Calculated properties

formula, space group, system, method, remark, result
6-atom Mn cluster on β-Si₃N₄(101̄0) with 4.5 NH₂ and 4.5 NH per nm², -, "most stable structure located, not reacted with the substrate", HSE06+D3(BJ)//r2SCAN+rVV10, the same calculation in r2SCAN+rVV10 missed its lab check; includes a change of depth between the clusters; its magnetic state differs between methods, energy required to break up into separate 4- and 2-atom clusters on the surface 1.93 eV
clean anatase TiO₂(101), -, "O atom (bonded to H and C; donating an H bond to O) of intact adsorbed EtCOOH, areal coverage of 0.86 per square nanometer", r2SCAN ΔSCF on r2SCAN+rVV10 geometries, -, "O 1s core-level binding energy (CLBE, from the surface's pre-adsorption vacuum level, aligned to one measured peak) 538.95 eV; O 1s core-level shift with respect to the substrate line 3.37 eV; O 1s BE shift from the substrate line (initial-state part only) 1.38 eV; screening component of the substrate-referenced oxygen 1s binding-energy shift 1.99 eV"
product complex of the gas-phase abstraction Sc(N(CH3)2)3 + O → Sc(CH3NCH2)(N(CH3)2)2 + OH, -, on the triplet surface, ωB97X-D3(BJ), -, carbon–hydrogen distance for the bond that the reaction cleaves 4.35 Å; C-H Mayer bond order (bond broken by the reaction) 0.00; separation of the oxygen and hydrogen atoms between which the reaction forms a bond 0.96 Å; MBO of the O–H bond that forms in the reaction 0.96
diamond cubic Si, Fd-3m, "Pt on Si's site next to Sb on Si's site, charge -1, atom: Si with 1 Pt at 2.31 Å and 3 Si at 2.32 to 2.33 Å, 2.3 Å from the defect", PBEsol ΔSCF on r2SCAN geometries, such values missed their lab check; the ground state's spin is unsure; one k-point can split like atoms by about 0.3 eV; the frozen core may make Si's shifts 10 to 20% too large, ΔEB(Si 2p) relative to the perfect crystal -0.94 eV
bare amorphous InGaZnO₄ plus 1.7 HBr/nm², -, "recoil ejection of Br from the surface, individual trajectory of bromine recoiling perpendicularly outward from 0.52 Å below the slab's highest atom, initial kinetic energy 4.917 eV, 1 Br–Ga bond to the surface, 0 K, 1.16 nm² cell", r2SCAN molecular dynamics, a learned potential made the glass, site-projected magnetic moment of the Br (atomic spheres) at 176.8 fs 0.39 Bohr magnetons
zinc-blende GaAs, F-43m, "interstitial Ti, charge +2, spin 1, about C3v symmetry, nucleus: Ga with 4 As at 2.44 to 2.49 Å, 4.7 Å from the atom with the most spin, mean of 6 alike", DD-PBE0 on HSE06 geometries, the isotropic part lacks core polarization, isotropic hf interaction constant a of ⁶⁹Ga 12.9 MHz; dipolar hyperfine coupling T(⁶⁹Ga) (A∥ = A_iso + 2T) 0.64 MHz
corundum (Al₂O₃), -, "Mg_{Al}–Si_{Al} center, lowest formation energy configuration for each q", hybrid DFT (HSE06), the supercell may bias an open shell's anisotropy; not checked against measurements, "minimum principal component of the elastic dipole tensor, charge state +1, Fermi level at the valence band maximum (positive for expansion) 0.8 eV; median eigenvalue of Pij for q = +1 and EF = Ev (positive = lattice expansion) 2.5 eV; most positive principal value of the elastic dipole tensor for charge state +1, Fermi level pinned at the VBM (positive for an expansive defect) 8.8 eV"
pristine Pt(111), -, "ordered monolayer of the thiol C11H25NS (R-SH → RS* + ½ H2, R = 11-aminoundecyl), areal density 3.75 nm⁻², 1-molecule supercell", optB88-vdW on rev-vdW-DF2 geometries, not checked against measurements; noisy by about 0.05 eV, Φ_bare 5.98 eV
bare Ir(111) surface, -, "band of the Ir-C stretch of CH3 bonded to Ir (one mode per cell) at the reacting site before the step Me* + H* → CH4 (earlier: CH4 dissociates at a bond to H), cell area 1.0 nm²", DFT (PBEsol), not checked against measurements, surface-normal component of the infrared intensity per cell 0.0 km/mol
ordered Hf₀.₅Zr₀.₅O₂, "Pc, monoclinic", "Ta_{Hf}–Y_{Zr} center, polar orthorhombic phase, Hf and Zr in alternate (001) planes, charge -1, spin 1/2, about C1 symmetry, nucleus: O with 1 Ta at 2.04 Å, 1 Zr at 2.14 Å and 1 Hf at 2.16 Å, 2.04 Å from the atom with the most spin", r2SCAN on HSE06 geometries, -, electric quadrupole interaction constant eQV_zz/h of O-17 2.38 MHz; site spin magnetisation (Voronoi-cell integration) 0.038 electrons
As dangling bond (back-bonded to two Ga) near the Al₂O₃/As-terminated GaAs(001) interface, -, "0.7 Å into the GaAs from interface 1, the upper As-terminated (001) face of GaAs against Al2O3, total charge 0, reaction: among the atoms of As• + HCl, a step that breaks Cl-H and forms As-H and Al-Cl", HISS, one path at one site in one model; a more direct path may be much lower; not checked against measurements, ETS relative to neutral DB + HCl(g) 0.89 eV
"zinc and tungsten co-doped zinc blende GaN, 25 at.% Zn and 8.33 at.% W on the cation sublattice", -, "stress-free, Ga₃₂Zn₁₂W₄N₄₈ SQS supercell, one configuration", DFT (LDA), the same calculation in HSE06 missed its lab check, calculated band gap (counting any defect levels) 0.7 eV